Computed values

Within DFT (r2SCAN), cubic cesium lead bromide is found to have an electronic permittivity by r2SCAN of 4.27.